Computed values

Compound & Space group & Functional & D$_{calc}$ [g/cc] & E$_{hull}$ (compound itself excluded from the hull) [meV/atom] & Cohesive energy E$_c$ [eV atom⁻¹] \\
\hline
In2TiBr6 & Fm-3m & PBE & 4.36 & 29 & 2.99 \\